DFT results

Task: estimate the phonons at Γ and the response to a field (r2SCAN+rVV10) result for Pb4AsP3 (R-3).
Answer: DC dielectric constant specified in the AMSET settings 12.1 and effective polar phonon energy 25 meV

Task: estimate the phonons at Γ and the response to a field (r2SCAN+rVV10) result for MgGa2SnAs4 (I-42m).
Answer: DC dielectric constant specified in the AMSET settings 13.3 and effective polar phonon energy 33 meV

Q: What does phonons at Γ and the response to a field (r2SCAN) give for CuZn2Au3Si2Te8 (P-4) (temperature: 600, bands: hse06, carriers: holes, doping: 19)?
A: The DC dielectric constant specified in the AMSET settings is 17.0 and the effective polar phonon energy is 11 meV.

Task: estimate the phonons at Γ and the response to a field (r2SCAN+rVV10) result for CdAs2 (I4122) (temperature: 900, bands: hse06, carriers: electrons, doping: 19).
Answer: DC dielectric constant specified in the AMSET settings 17.7 and effective polar phonon energy 13 meV

Task: estimate the phonons at Γ and the response to a field (r2SCAN+rVV10) result for BaAu2SnS4 (I222).
Answer: DC dielectric constant specified in the AMSET settings 11.6 and effective polar phonon energy 14 meV

Task: estimate the phonons at Γ and the response to a field (r2SCAN) result for Th3As4 (I-43d) (temperature: 600, bands: hse06, carriers: electrons, doping: 19).
Answer: DC dielectric constant specified in the AMSET settings 34.0 and effective polar phonon energy 24 meV

Q: What does phonons at Γ and the response to a field (r2SCAN+rVV10) give for Li5SrMgBi3 (R3m) (temperature: 600, bands: hse06, carriers: electrons, doping: 19)?
A: The DC dielectric constant specified in the AMSET settings is 20.9 and the effective polar phonon energy is 24 meV.

Q: What does phonons at Γ and the response to a field (r2SCAN+rVV10) give for Tl3ScSi2Te6 (P-31c) (temperature: 600, bands: hse06, carriers: electrons, doping: 19)?
A: The DC dielectric constant specified in the AMSET settings is 16.6 and the effective polar phonon energy is 11 meV.

Q: What does phonons at Γ and the response to a field (r2SCAN+rVV10) give for Cd5Se4S (P3m1)?
A: The DC dielectric constant specified in the AMSET settings is 9.5 and the effective polar phonon energy is 28 meV.

Task: estimate the phonons at Γ and the response to a field (r2SCAN) result for half-Heusler ZrRuTe (temperature: 900, bands: hse06, carriers: holes, doping: 19).
Answer: DC dielectric constant specified in the AMSET settings 26.0 and effective polar phonon energy 33 meV

Task: estimate the phonons at Γ and the response to a field (r2SCAN+rVV10) result for CdSb2 (I4122) (temperature: 300, bands: hse06, carriers: holes, doping: 19).
Answer: DC dielectric constant specified in the AMSET settings 26.5 and effective polar phonon energy 9 meV

Q: What does phonons at Γ and the response to a field (r2SCAN+rVV10) give for BaCeAs2 (Fd-3m) (temperature: 600, bands: hse06, carriers: holes, doping: 19)?
A: The DC dielectric constant specified in the AMSET settings is 29.6 and the effective polar phonon energy is 24 meV.

Task: estimate the phonons at Γ and the response to a field (r2SCAN+rVV10) result for CdGe7Te8 (R3m) (temperature: 600, bands: hse06, carriers: holes, doping: 19).
Answer: DC dielectric constant specified in the AMSET settings 89.0 and effective polar phonon energy 17 meV

Task: estimate the phonons at Γ and the response to a field (r2SCAN+U) result for Ni2In2O7 (Fd-3m) (temperature: 900, bands: hse06, carriers: electrons, doping: 19).
Answer: DC dielectric constant specified in the AMSET settings 17.4 and effective polar phonon energy 39 meV

Task: estimate the phonons at Γ and the response to a field (r2SCAN) result for Ag2PtO3 (Cm) (temperature: 900, bands: hse06, carriers: electrons, doping: 19).
Answer: DC dielectric constant specified in the AMSET settings 11.9 and effective polar phonon energy 31 meV

Task: estimate the phonons at Γ and the response to a field (r2SCAN+rVV10) result for Sn2Se3 (Pnma) (temperature: 600, bands: hse06, carriers: electrons, doping: 19).
Answer: DC dielectric constant specified in the AMSET settings 21.9 and effective polar phonon energy 18 meV